Computed values

When an initially clean hexagonal La$_{2}$O$_{3}$(0001) slab in which 0.8 O nm⁻² have each been replaced by 2 Cl (1.20 nm² cell) is calculated with r2SCAN+rVV10 (remark: from a provisional projection), the average Cl–La ICOHP of added Cl bonded to 3 La is -2.20 eV and the mean Cl-La bond order (ICOBI) for added Cl bonded to 3 La is 0.34.